{"formula": "orthorhombic VPt2Pd6 intermetallic", "sg": "Fmmm", "case": "point defect Vac_Pd (q = 0) (next to 8 Pd, 2 Pt and 2 V), supercell size: 27 atoms", "xc": "DFT-HSE06", "electronic DOS in a window of about ±0.4 eV centered on the Fermi energy [states/eV per atom]": 0.673}
{"formula": "Heusler FeCo2Ge", "sg": "Fm-3m", "xc": "PBEsol+DMFT", "largest long-lived d-shell local moment in the paramagnetic state [μ_B]": 2.572, "maximum equal-time d-shell moment [μ_B]": 2.760}
{"formula": "orthorhombic GeSi3W2", "sg": "Amm2", "xc": "DFT-PBEsol", "remark": "doubtful: the cell and its end members may not have kept one structure", "ΔE_mix vs. Cmcm WSi2 and Cmcm WGe2 [meV per atom]": 24.18}
{"formula": "monoclinic SSe3SnZr", "sg": "Pm", "case": "nanosheet, 2L", "xc": "rev-vdW-DF2", "orientationally averaged effective hole mass (harmonic average) [mₑ]": 0.285}
{"formula": "orthorhombic SeSnTe (001)", "sg": "Pnma", "case": "film 8.8 angstroms in thickness", "xc": "DFT-PBEsol", "surface energy [J m-2]": 0.18}
{"formula": "Sr2ZrTaO6", "sg": "Fm-3m", "xc": "r2SCAN+D3(BJ)-ATM", "heat of formation [eV/atom]": -3.37}
{"formula": "monoclinic hafnium platinum nickel silicide HfPt2NiSi4", "sg": "Pm", "case": "point defect Ag_Pt (9-fold site), site fraction 1/8", "xc": "DFT-HSE06", "electronic DOS in a window of about ±0.4 eV centered on the Fermi energy [states/eV per atom]": 0.270}
{"formula": "orthorhombic thallium potassium sulfide TlKS", "sg": "Pnma", "xc": "DFT-r2SCAN", "mean atomic volume [Å3/atom]": 30.5}